Calculated properties

MoNaFr₂Br₆ (space group Fm3̄m) / r2SCAN+U+rVV10 / per-atom electron population of the occupied Mo(4d) states: 4.6 / normalized first moment of the occupied Mo 4d projected density of states about the VBM: -2.44 eV / per-atom electron population of the occupied Br(4p) states: 5.6 / normalized first moment of the occupied Br 4p projected density of states about the VBM: -1.53 eV